DFT results

Formula & Space group & Case & Method & E$_{surf}$ [J/m2] \\
\hline
B19 RhMo (101) & - & terminated by Mo over Rh & DFT-r2SCAN & 2.97 \\
Ba2CaF6 & Immm & (013) surface, ending in F over 2 F & DFT-r2SCAN & 0.37 \\